{"compound": "Au substituting for Si at the Σ13 (510)[001] symmetric tilt grain boundary in diamond-cubic Si", "system": "substituting for Si 1.7 Å from the boundary plane, charge 0, one solute atom per 1.51 nm²", "method": "DFT (r2SCAN)", "remark": "not checked against measurements", "E_seg vs. substitutional solute in bulk Si (E_seg < 0: segregation favored) [eV]": -0.70}